First-principles data

MACE-MPA-0 (machine-learned potential) run on Pd2Cr2W3MoN2 (Fmmm) finished: cell volume per atom = 13.1 Å3/atom
PET-OMat-S (machine-learned potential) run on V2FeS4 (C2/m) finished: cell volume per atom = 14.4 Å3/atom
SevenNet-l3i5+D3(BJ) (machine-learned potential) run on PdRb2Se2 (Immm) finished: cell volume per atom = 28.9 Å3/atom
EAM (force field) run on Ni3Co3W2 (R32) finished: cell volume per atom = 12.6 Å3/atom
DFT (PBEsol) run on Zr2N (P-3m1) finished: cell volume per atom = 16.0 Å3/atom
PET-OMAD-S (machine-learned potential) run on Sr6Se2TeS3 (Cm) finished: cell volume per atom = 29.1 Å3/atom
SevenNet-l3i5 (machine-learned potential) run on Ba2Pt4GeSb3 (P-4m2) finished: cell volume per atom = 24.2 Å3/atom
PET-OMAD-S (machine-learned potential) run on Bi3Mg4K2Rb2Sb (I4mm) finished: cell volume per atom = 33.6 Å3/atom
PET-OMat-S (machine-learned potential) run on Be3MgC4N8 (I222) finished: cell volume per atom = 10.6 Å3/atom
MACE-MPA-0 (machine-learned potential) run on Tl5LaTe4 (C2/m) finished: cell volume per atom = 39.6 Å3/atom
DFT (PBEsol) run on CoFeMn2 (I4/mmm) (remark: doubtful) finished: cell volume per atom = 10.2 Å3/atom
DFT (PBEsol) run on NbScO4 (C2/c) finished: cell volume per atom = 10.8 Å3/atom